Computed values

amorphous In-Ga oxide (In:Ga = 1:5), O atom (neighbours Ga at 1.91 Å (which has 5 O), In at 2.12 Å (6 O), In at 2.13 Å (5 O); 2.78 Å from the defect) at an O vacancy (charge 0; the missing O was bonded to 1 In and 2 Ga; nearest metals In at 1.5 Å, Ga at 1.8 Å, Ga at 2.5 Å, Ga at 3.4 Å and Ga at 3.7 Å), 1 eV broadening, energy scale calibrated to ZnO's measured peak; r2SCAN with a full core hole (remark: such values missed their lab check; a learned potential made the glass); O K-edge absorption threshold (taken at a cross-section of 0.25 Mb) 531.60 eV; O K-edge XAS centroid (528–548 eV) 538.60 eV; energy position of peak 1 of 4 in the O K-edge X-ray absorption near-edge structure 533.0 eV; E_peak (O K-edge XAS, 2nd of 4 peaks) 535.3 eV; O K-edge absorption peak energy (3rd of 4 peaks) 539.1 eV; energy of the 4th of 4 peaks in the oxygen K-edge X-ray absorption spectrum 543.1 eV
a-GaZnO (Ga:Zn = 2:1), O atom (neighbours Ga at 1.88 Å (which has 4 O), Zn at 2.01 Å (4 O), Zn at 2.03 Å (4 O), Zn at 2.03 Å (4 O)), defect-free, quenched sample 4, 1 eV broadening, energy scale calibrated to ZnO's measured peak; LAK with a full core hole on r2SCAN geometries (remark: such values missed their lab check; a learned potential made the glass); O K-edge absorption threshold (taken at a cross-section of 0.25 Mb) 532.88 eV; O K-edge XAS centroid (528–548 eV) 538.29 eV; energy position of peak 1 of 3 in the O K-edge X-ray absorption near-edge structure 534.7 eV; E_peak (O K-edge XAS, 2nd of 3 peaks) 538.4 eV; O K-edge absorption peak energy (3rd of 3 peaks) 544.2 eV
amorphous InGaZnO_x (In/Ga/Zn molar ratio 3/1/1), O atom (neighbours Zn at 1.89 Å (which has 4 O), In at 2.19 Å (6 O), In at 2.21 Å (5 O), In at 2.27 Å (5 O); 3.0 Å from the defect) at an O vacancy (charge 0; the missing O was bonded to 3 In and 1 Zn; nearest metals In at 2.0 Å, In at 2.1 Å, Zn at 2.5 Å, In at 2.7 Å and Zn at 2.9 Å), 1 eV broadening, energy scale calibrated to ZnO's measured peak; r2SCAN with half a core hole (remark: such values missed their lab check; a learned potential made the glass; it may ionize in a larger cell); O K-edge absorption threshold (taken at a cross-section of 0.25 Mb) 530.91 eV; O K-edge XAS centroid (528–548 eV) 537.87 eV; energy position of peak 1 of 2 in the O K-edge X-ray absorption near-edge structure 535.4 eV; E_peak (O K-edge XAS, 2nd of 2 peaks) 538.4 eV
amorphous InGaZnO_x (In/Ga/Zn molar ratio 1/1/2), mean spectrum of 8 random O atoms, defect-free, quenched sample 5, 1 eV broadening, energy scale calibrated to ZnO's measured peak; r2SCAN with half a core hole (remark: such values missed their lab check; a learned potential made the glass); O K-edge absorption threshold (taken at a cross-section of 0.25 Mb) 532.20 eV; O K-edge XAS centroid (528–548 eV) 538.83 eV; photon energy hν of the single maximum in the O K-edge photoabsorption cross-section 537.3 eV
amorphous InGaZnO4 with a low mass density of 4.75 g cm⁻³, O atom (neighbours Ga at 1.85 Å (which has 4 O), In at 2.11 Å (5 O), In at 2.12 Å (6 O)), defect-free, quenched sample 8, 1 eV broadening, energy scale calibrated to ZnO's measured peak; r2SCAN with half a core hole (remark: such values missed their lab check; a learned potential made the glass); O K-edge absorption threshold (taken at a cross-section of 0.25 Mb) 531.69 eV; O K-edge XAS centroid (528–548 eV) 538.77 eV; energy position of peak 1 of 2 in the O K-edge X-ray absorption near-edge structure 533.5 eV; E_peak (O K-edge XAS, 2nd of 2 peaks) 536.6 eV
a-InGaO (In:Ga = 2:1), O atom (neighbours In at 2.05 Å (which has 6 O), In at 2.12 Å (6 O), In at 2.17 Å (6 O), In at 2.65 Å (5 O); 2.75 Å from the defect) at an O vacancy (charge 0; the missing O was bonded to 2 In and 1 Ga; nearest metals In at 1.6 Å, Ga at 1.7 Å, In at 2.6 Å, In at 3.3 Å and In at 3.6 Å), 1 eV broadening, energy scale calibrated to ZnO's measured peak; r2SCAN with half a core hole (remark: such values missed their lab check; a learned potential made the glass); O K-edge absorption threshold (taken at a cross-section of 0.25 Mb) 530.98 eV; O K-edge XAS centroid (528–548 eV) 538.27 eV; energy position of peak 1 of 3 in the O K-edge X-ray absorption near-edge structure 534.1 eV; E_peak (O K-edge XAS, 2nd of 3 peaks) 536.5 eV; O K-edge absorption peak energy (3rd of 3 peaks) 539.3 eV
a-InZnO (In:Zn = 1:3), O atom (neighbours Zn at 1.90 Å (which has 4 O), Zn at 2.01 Å (4 O), Zn at 2.02 Å (4 O), In at 2.08 Å (5 O); 2.39 Å from the defect) at an O vacancy (charge +2; the missing O was bonded to 2 In and 2 Zn; nearest metals Zn at 2.1 Å, Zn at 2.5 Å, In at 2.5 Å, Zn at 2.9 Å and In at 2.9 Å), 1 eV broadening, energy scale calibrated to ZnO's measured peak; r2SCAN with half a core hole (remark: such values missed their lab check; a learned potential made the glass; includes a lasting rearrangement of the glass); O K-edge absorption threshold (taken at a cross-section of 0.25 Mb) 531.66 eV; O K-edge XAS centroid (528–548 eV) 538.98 eV; energy position of peak 1 of 3 in the O K-edge X-ray absorption near-edge structure 533.2 eV; E_peak (O K-edge XAS, 2nd of 3 peaks) 538.1 eV; O K-edge absorption peak energy (3rd of 3 peaks) 543.6 eV
amorphous Ga-Zn oxide (Ga:Zn = 5:1), O atom (neighbours Ga at 1.82 Å (which has 5 O), Zn at 1.89 Å (4 O), Zn at 1.99 Å (3 O); 2.48 Å from the defect) at an O vacancy (charge 0; the missing O was bonded to 2 Ga and 2 Zn; nearest metals Zn at 1.6 Å, Ga at 1.6 Å, Zn at 2.2 Å, Ga at 2.3 Å and Ga at 3.2 Å), 1 eV broadening, energy scale calibrated to ZnO's measured peak; r2SCAN with a full core hole (remark: such values missed their lab check; a learned potential made the glass); O K-edge absorption threshold (taken at a cross-section of 0.25 Mb) 532.14 eV; O K-edge XAS centroid (528–548 eV) 538.74 eV; energy position of peak 1 of 3 in the O K-edge X-ray absorption near-edge structure 536.1 eV; E_peak (O K-edge XAS, 2nd of 3 peaks) 542.0 eV; O K-edge absorption peak energy (3rd of 3 peaks) 545.1 eV
amorphous InGaZnO_x (In/Ga/Zn molar ratio 1/4/1), O atom (neighbours Ga at 1.91 Å (which has 5 O), In at 2.06 Å (5 O), In at 2.16 Å (6 O)), defect-free, quenched sample 3, 1 eV broadening, energy scale calibrated to ZnO's measured peak; LAK with a full core hole on r2SCAN geometries (remark: such values missed their lab check; a learned potential made the glass); O K-edge absorption threshold (taken at a cross-section of 0.25 Mb) 531.62 eV; O K-edge XAS centroid (528–548 eV) 538.45 eV; energy position of peak 1 of 2 in the O K-edge X-ray absorption near-edge structure 533.4 eV; E_peak (O K-edge XAS, 2nd of 2 peaks) 538.8 eV
glassy Ga2O3, O atom (neighbours Ga at 1.83 Å (which has 4 O), Ga at 1.89 Å (5 O), Ga at 2.14 Å (5 O); 1.59 Å from the defect) at an O vacancy (charge +2; the missing O was bonded to 3 Ga; nearest metals Ga at 1.4 Å, Ga at 2.0 Å, Ga at 2.3 Å, Ga at 2.7 Å and Ga at 3.3 Å), 1 eV broadening, energy scale calibrated to ZnO's measured peak; LAK with a full core hole on r2SCAN geometries (remark: such values missed their lab check; a learned potential made the glass); O K-edge absorption threshold (taken at a cross-section of 0.25 Mb) 531.99 eV; O K-edge XAS centroid (528–548 eV) 538.89 eV; energy position of peak 1 of 4 in the O K-edge X-ray absorption near-edge structure 533.4 eV; E_peak (O K-edge XAS, 2nd of 4 peaks) 536.4 eV; O K-edge absorption peak energy (3rd of 4 peaks) 539.1 eV; energy of the 4th of 4 peaks in the oxygen K-edge X-ray absorption spectrum 541.3 eV
amorphous InGaZnO_x (In/Ga/Zn molar ratio 2/2/1), O atom (of a hydroxyl; neighbours Zn at 2.02 Å (which has 4 O), In at 2.12 Å (5 O); H at 0.978 Å; 0.98 Å from the defect) at interstitial H (charge +1; as a hydroxyl; nearest metals Zn at 2.4 Å, In at 2.4 Å, Zn at 2.6 Å, Ga at 2.7 Å and Zn at 2.9 Å), 1 eV broadening, energy scale calibrated to ZnO's measured peak; r2SCAN with a full core hole (remark: such values missed their lab check; a learned potential made the glass); O K-edge absorption threshold (taken at a cross-section of 0.25 Mb) 533.04 eV; O K-edge XAS centroid (528–548 eV) 539.13 eV; energy position of peak 1 of 2 in the O K-edge X-ray absorption near-edge structure 537.2 eV; E_peak (O K-edge XAS, 2nd of 2 peaks) 545.0 eV
a-GaZnO (Ga:Zn = 1:1), O atom (neighbours Ga at 1.85 Å (which has 4 O), Ga at 1.88 Å (4 O), Zn at 1.94 Å (4 O)), defect-free, quenched sample 1, 1 eV broadening, energy scale calibrated to ZnO's measured peak; r2SCAN with a full core hole (remark: such values missed their lab check; a learned potential made the glass); O K-edge absorption threshold (taken at a cross-section of 0.25 Mb) 532.64 eV; O K-edge XAS centroid (528–548 eV) 538.76 eV; energy position of peak 1 of 2 in the O K-edge X-ray absorption near-edge structure 534.1 eV; E_peak (O K-edge XAS, 2nd of 2 peaks) 536.8 eV
a-InGaO (In:Ga = 1:1), O atom (neighbours Ga at 1.89 Å (which has 5 O), Ga at 1.89 Å (5 O), In at 2.17 Å (6 O)), defect-free, quenched sample 8, 1 eV broadening, energy scale calibrated to ZnO's measured peak; r2SCAN with half a core hole (remark: such values missed their lab check; a learned potential made the glass); O K-edge absorption threshold (taken at a cross-section of 0.25 Mb) 531.76 eV; O K-edge XAS centroid (528–548 eV) 539.22 eV; energy position of peak 1 of 3 in the O K-edge X-ray absorption near-edge structure 533.5 eV; E_peak (O K-edge XAS, 2nd of 3 peaks) 536.7 eV; O K-edge absorption peak energy (3rd of 3 peaks) 541.2 eV
amorphous InGaZnO_x (In/Ga/Zn molar ratio 2/3/1), O atom (neighbours Ga at 1.87 Å (which has 4 O), Ga at 1.88 Å (4 O), Ga at 1.92 Å (4 O); 2.9 Å from the defect) at an O vacancy (charge 0; the missing O was bonded to 1 In and 2 Ga; nearest metals Ga at 1.6 Å, In at 1.7 Å, Ga at 2.8 Å, Ga at 3.2 Å and Ga at 3.6 Å), 1 eV broadening, energy scale calibrated to ZnO's measured peak; r2SCAN with a full core hole (remark: such values missed their lab check; a learned potential made the glass; includes a lasting rearrangement of the glass); O K-edge absorption threshold (taken at a cross-section of 0.25 Mb) 533.31 eV; O K-edge XAS centroid (528–548 eV) 538.52 eV; energy position of peak 1 of 2 in the O K-edge X-ray absorption near-edge structure 535.5 eV; E_peak (O K-edge XAS, 2nd of 2 peaks) 537.8 eV
a-InZnO (In:Zn = 5:1), O atom (neighbours Zn at 1.98 Å (which has 4 O), In at 2.08 Å (5 O), In at 2.15 Å (6 O)), defect-free, quenched sample 3, 1 eV broadening, energy scale calibrated to ZnO's measured peak; LAK with a full core hole on r2SCAN geometries (remark: such values missed their lab check; a learned potential made the glass); O K-edge absorption threshold (taken at a cross-section of 0.25 Mb) 531.22 eV; O K-edge XAS centroid (528–548 eV) 538.29 eV; energy position of peak 1 of 3 in the O K-edge X-ray absorption near-edge structure 533.4 eV; E_peak (O K-edge XAS, 2nd of 3 peaks) 536.8 eV; O K-edge absorption peak energy (3rd of 3 peaks) 545.6 eV
a-InZnO (In:Zn = 2:1), O atom (of a hydroxyl; neighbours Zn at 1.99 Å (which has 4 O), In at 2.30 Å (6 O), In at 2.46 Å (6 O); H at 0.983 Å; 0.98 Å from the defect) at interstitial H (charge +1; as a hydroxyl; nearest metals Zn at 2.4 Å, Zn at 2.6 Å, In at 2.7 Å, In at 2.9 Å and In at 2.9 Å), 1 eV broadening, energy scale calibrated to ZnO's measured peak; LAK with a full core hole on r2SCAN geometries (remark: such values missed their lab check; a learned potential made the glass); O K-edge absorption threshold (taken at a cross-section of 0.25 Mb) 533.26 eV; O K-edge XAS centroid (528–548 eV) 539.26 eV; energy position of peak 1 of 4 in the O K-edge X-ray absorption near-edge structure 535.1 eV; E_peak (O K-edge XAS, 2nd of 4 peaks) 536.9 eV; O K-edge absorption peak energy (3rd of 4 peaks) 538.9 eV; energy of the 4th of 4 peaks in the oxygen K-edge X-ray absorption spectrum 543.6 eV
amorphous In-Ga-Zn oxide (In:Ga:Zn = 2:1:3), O atom (neighbours Ga at 1.88 Å (which has 4 O), Zn at 2.07 Å (4 O), Zn at 2.10 Å (4 O), In at 2.17 Å (6 O)), defect-free, quenched sample 2, 1 eV broadening, energy scale calibrated to ZnO's measured peak; LAK with a full core hole on r2SCAN geometries (remark: such values missed their lab check; a learned potential made the glass); O K-edge absorption threshold (taken at a cross-section of 0.25 Mb) 532.32 eV; O K-edge XAS centroid (528–548 eV) 538.44 eV; energy position of peak 1 of 4 in the O K-edge X-ray absorption near-edge structure 534.2 eV; E_peak (O K-edge XAS, 2nd of 4 peaks) 535.5 eV; O K-edge absorption peak energy (3rd of 4 peaks) 537.7 eV; energy of the 4th of 4 peaks in the oxygen K-edge X-ray absorption spectrum 545.1 eV
amorphous In-Ga-Zn oxide (In:Ga:Zn = 1:2:1), O atom (neighbours Ga at 1.85 Å (which has 4 O), In at 2.10 Å (6 O), In at 2.11 Å (6 O)), defect-free, quenched sample 6, 1 eV broadening, energy scale calibrated to ZnO's measured peak; r2SCAN with a full core hole (remark: such values missed their lab check; a learned potential made the glass); O K-edge absorption threshold (taken at a cross-section of 0.25 Mb) 531.90 eV; O K-edge XAS centroid (528–548 eV) 538.47 eV; energy position of peak 1 of 2 in the O K-edge X-ray absorption near-edge structure 533.8 eV; E_peak (O K-edge XAS, 2nd of 2 peaks) 538.4 eV
a-GaZnO (Ga:Zn = 1:2), O atom (neighbours Zn at 1.91 Å (which has 4 O), Zn at 1.94 Å (4 O), Zn at 1.96 Å (4 O), Ga at 2.05 Å (4 O)), defect-free, quenched sample 7, 1 eV broadening, energy scale calibrated to ZnO's measured peak; LAK with a full core hole on r2SCAN geometries (remark: such values missed their lab check; a learned potential made the glass); O K-edge absorption threshold (taken at a cross-section of 0.25 Mb) 532.50 eV; O K-edge XAS centroid (528–548 eV) 538.59 eV; energy position of peak 1 of 2 in the O K-edge X-ray absorption near-edge structure 534.7 eV; E_peak (O K-edge XAS, 2nd of 2 peaks) 543.0 eV
a-InZnO (In:Zn = 1:2), O atom (neighbours Zn at 1.99 Å (which has 4 O), Zn at 2.09 Å (4 O), In at 2.10 Å (5 O), In at 2.25 Å (6 O); 1.68 Å from the defect) at an O vacancy (charge +2; the missing O was bonded to 2 In and 2 Zn; nearest metals Zn at 1.9 Å, In at 1.9 Å, Zn at 2.0 Å, In at 2.5 Å and Zn at 3.0 Å), 1 eV broadening, energy scale calibrated to ZnO's measured peak; r2SCAN with a full core hole (remark: such values missed their lab check; a learned potential made the glass); O K-edge absorption threshold (taken at a cross-section of 0.25 Mb) 531.48 eV; O K-edge XAS centroid (528–548 eV) 538.48 eV; energy position of peak 1 of 5 in the O K-edge X-ray absorption near-edge structure 532.8 eV; E_peak (O K-edge XAS, 2nd of 5 peaks) 534.5 eV; O K-edge absorption peak energy (3rd of 5 peaks) 537.1 eV; energy of the 4th of 5 peaks in the oxygen K-edge X-ray absorption spectrum 542.6 eV
amorphous InGaZnO_x (In/Ga/Zn molar ratio 1/3/2), O atom (neighbours Ga at 1.88 Å (which has 4 O), Zn at 1.99 Å (4 O), Zn at 2.08 Å (5 O), Zn at 2.20 Å (4 O); 2.79 Å from the defect) at an O vacancy (charge 0; the missing O was bonded to 2 In and 2 Zn; nearest metals Zn at 1.4 Å, In at 1.8 Å, Zn at 2.3 Å, In at 3.1 Å and Zn at 3.2 Å), 1 eV broadening, energy scale calibrated to ZnO's measured peak; r2SCAN with half a core hole (remark: such values missed their lab check; a learned potential made the glass); O K-edge absorption threshold (taken at a cross-section of 0.25 Mb) 532.05 eV; O K-edge XAS centroid (528–548 eV) 539.00 eV; energy position of peak 1 of 4 in the O K-edge X-ray absorption near-edge structure 534.6 eV; E_peak (O K-edge XAS, 2nd of 4 peaks) 537.6 eV; O K-edge absorption peak energy (3rd of 4 peaks) 541.6 eV; energy of the 4th of 4 peaks in the oxygen K-edge X-ray absorption spectrum 547.1 eV
amorphous InGaZnO_x (In/Ga/Zn molar ratio 2/1/1), O atom (of a hydroxyl; neighbours In at 2.13 Å (which has 4 O), In at 2.39 Å (6 O), In at 2.57 Å (6 O); H at 0.968 Å; 0.97 Å from the defect) at interstitial H (charge +1; as a hydroxyl; nearest metals In at 2.6 Å, In at 2.8 Å, In at 2.8 Å, In at 3.0 Å and Ga at 3.1 Å), 1 eV broadening, energy scale calibrated to ZnO's measured peak; r2SCAN with half a core hole (remark: such values missed their lab check; a learned potential made the glass); O K-edge absorption threshold (taken at a cross-section of 0.25 Mb) 533.10 eV; O K-edge XAS centroid (528–548 eV) 539.41 eV; energy position of peak 1 of 3 in the O K-edge X-ray absorption near-edge structure 535.7 eV; E_peak (O K-edge XAS, 2nd of 3 peaks) 537.5 eV; O K-edge absorption peak energy (3rd of 3 peaks) 541.2 eV